Computed values

Task: estimate the r²SCAN result for VS (P1, triclinic).
Answer: shear modulus 49 GPa and Young's modulus 123 GPa